DFT results

PBEsol on r2SCAN geometries predicts that the intrinsic stacking fault on (111) in InP in F-43m (2% biaxial tensile strain in the plane) has a step in an electron's potential energy across the fault (going towards the cation face) of 0.040 eV. LDA on r2SCAN geometries gives the coherent twin boundary on (111) in AlN in F-43m (twin related by rotation about the plane normal, not by reflection) a step in an electron's potential energy across the fault (going towards the cation face) of 0.243 eV. HSE06 on r2SCAN geometries predicts that the I2 stacking fault on (0001) in BeO in P63mc (2% biaxial tensile strain in the plane) has a step in an electron's potential energy across the fault (going towards the cation face) of -0.332 eV. PBEsol on r2SCAN geometries gives the intrinsic stacking fault on (111) in AlSb in F-43m (under 2% tensile biaxial strain in the plane) a step in an electron's potential energy across the fault (going towards the cation face) of 0.016 eV. HSE06 on r2SCAN geometries gives the intrinsic stacking fault on (111) in ZnSe in F-43m (normal strain of −3% across the plane (negative = compressive), σ⊥ held at the resulting value and its work included) a step in an electron's potential energy across the fault (going towards the cation face) of 0.022 eV. PBEsol on r2SCAN geometries gives the intrinsic stacking fault on (111) in InAs in F-43m (ε∥ = −2% (biaxial, in-plane, tension positive)) a step in an electron's potential energy across the fault (going towards the cation face) of 0.007 eV. PBEsol on r2SCAN geometries gives the I2 stacking fault on (0001) in ZnO in P63mc (ε∥ = −2% (biaxial, in-plane, tension positive)) a step in an electron's potential energy across the fault (going towards the cation face) of -0.088 eV. HSE06 on r2SCAN geometries gives the single Shockley stacking fault (3,1) on (0001) in SiC in P63mc (4H polytype, Zhdanov notation read towards the Si face) a step in an electron's potential energy across the fault (going towards the cation face) of -0.002 eV.